First-principles data

* α-quartz SiO2 (space group P3221), As on Si's site next to As on Si's site, charge +1, spin 1/2, about C1 symmetry, nucleus: O with 1 Si at 1.64 Å and 1 As at 1.71 Å, 1.71 Å from the atom with the most spin: HSE06 hybrid DFT (remark: this charge is never the stable one) isotropic ¹⁷O hyperfine coupling a -36.0 MHz, axial ¹⁷O hyperfine coupling b (A∥ = a + 2b) -6.93 MHz, quadrupole coupling eQVzz/h of ¹⁷O -8.28 MHz, field-gradient asymmetry η 0.20, net spin on the atom (in its Voronoi cell) 0.034 electrons, net s spin on the atom (in its PAW sphere) 0.004 electrons
* A-La2O3, point defect V_O, charge +1, spin 1/2, on the O site with 6 La at a mean 2.73 Å, about D3d symmetry, nucleus: O with 4 La at 2.30 to 2.45 Å, 2.3 Å from the atom with the most spin, mean of 6 alike: DD-PBE0 on HSE06 geometries isotropic ¹⁷O hyperfine coupling a -4.23 MHz, axial ¹⁷O hyperfine coupling b (A∥ = a + 2b) -0.64 MHz, quadrupole coupling eQVzz/h of ¹⁷O -0.50 MHz, net spin on the atom (in its Voronoi cell) 0.005 electrons
* baddeleyite-type HfO2, point defect Au_Hf, charge 0, spin 1/2, about C1 symmetry, nucleus: O with 1 Au at 1.98 Å and 2 Hf at 2.09 to 2.13 Å, 2.77 Å from the atom with the most spin: HSE06 hybrid DFT (remark: this charge is never the stable one) isotropic ¹⁷O hyperfine coupling a -5.64 MHz, axial ¹⁷O hyperfine coupling b (A∥ = a + 2b) -3.35 MHz, quadrupole coupling eQVzz/h of ¹⁷O -7.38 MHz, field-gradient asymmetry η 0.39, net spin on the atom (in its Voronoi cell) 0.017 electrons, net s spin on the atom (in its PAW sphere) 0.001 electrons
* HfZrO4 (space group Pc), Cu on Hf's site, polar orthorhombic phase, Hf and Zr in alternate (001) planes, charge +2, spin 3/2, about C1 symmetry, nucleus: O with 1 Zr at 2.22 Å, 1 Hf at 2.25 Å and 1 O at 2.50 Å, with the most spin: HSE06 hybrid DFT (remark: a lower, rearranged state exists) isotropic ¹⁷O hyperfine coupling a -16.4 MHz, axial ¹⁷O hyperfine coupling b (A∥ = a + 2b) -43.2 MHz, quadrupole coupling eQVzz/h of ¹⁷O -15.3 MHz, field-gradient asymmetry η 0.10, net spin on the atom (in its Voronoi cell) 0.920 electrons, net s spin on the atom (in its PAW sphere) 0.013 electrons
* InGaZnO4 (space group P2/m), Si on Ga's site next to interstitial O, Ga and Zn ordered in rows, charge 0, spin 1/2, about C1 symmetry, nucleus: O with 1 Si at 1.70 Å and 1 Zn at 1.93 Å, part of the defect and with the most spin: PBEsol on HSE06 geometries (remark: this charge is never the stable one) isotropic ¹⁷O hyperfine coupling a -35.2 MHz, axial ¹⁷O hyperfine coupling b (A∥ = a + 2b) -75.3 MHz, quadrupole coupling eQVzz/h of ¹⁷O -6.48 MHz, net spin on the atom (in its Voronoi cell) 0.459 electrons
* theta-Al2O3 (space group C2/m), vacancy of Al, charge +1, spin 1, on the Al site with 4 O at a mean 1.77 Å, about C1 symmetry, nucleus: O with 4 Al at 1.81 to 2.03 Å, 2.65 Å from the atom with the most spin: HSE06 hybrid DFT (remark: the state is in doubt) isotropic ¹⁷O hyperfine coupling a -3.21 MHz, axial ¹⁷O hyperfine coupling b (A∥ = a + 2b) -2.57 MHz, quadrupole coupling eQVzz/h of ¹⁷O -1.10 MHz, field-gradient asymmetry η 0.64, net spin on the atom (in its Voronoi cell) 0.026 electrons, net s spin on the atom (in its PAW sphere) 0.001 electrons
* beta-Ga2O3 (space group C2/m), Mg on Ga's site next to interstitial H, charge +1, spin 1/2, on the Ga site with 6 O at a mean 2.00 Å, about C1 symmetry, nucleus: O with 2 Ga at 1.82 Å and 1 Mg at 1.97 Å, 2.83 Å from the atom with the most spin: r2SCAN on HSE06 geometries (remark: in a test radical the isotropic part was over 25% off the all-electron value) isotropic ¹⁷O hyperfine coupling a -9.23 MHz, axial ¹⁷O hyperfine coupling b (A∥ = a + 2b) -9.86 MHz
* wurtzite ZnO (space group P63mc), Cu on Zn's site next to a vacancy of Zn, charge +1, spin 2, about C1 symmetry, nucleus: O with 1 Cu at 1.90 Å and 3 Zn at 2.01 to 2.03 Å, 1.9 Å from the atom with the most spin, mean of 2 alike: DD-PBE0 on HSE06 geometries (remark: the ground state is unsure; sensitive to the k-mesh) isotropic ¹⁷O hyperfine coupling a -12.5 MHz, axial ¹⁷O hyperfine coupling b (A∥ = a + 2b) -8.76 MHz, quadrupole coupling eQVzz/h of ¹⁷O -4.21 MHz, net spin on the atom (in its Voronoi cell) 0.220 electrons
* monoclinic ZrO2 (space group P21/c), Al on Zr's site, charge 0, spin 1/2, about C1 symmetry, nucleus: O with 1 Al at 1.86 Å and 2 Zr at 2.04 to 2.16 Å, 2.68 Å from the atom with the most spin: HSE06 hybrid DFT (remark: a lower, rearranged state exists) isotropic ¹⁷O hyperfine coupling a -6.00 MHz, axial ¹⁷O hyperfine coupling b (A∥ = a + 2b) -5.33 MHz, quadrupole coupling eQVzz/h of ¹⁷O -1.04 MHz, field-gradient asymmetry η 0.39, net spin on the atom (in its Voronoi cell) 0.029 electrons, net s spin on the atom (in its PAW sphere) 0.001 electrons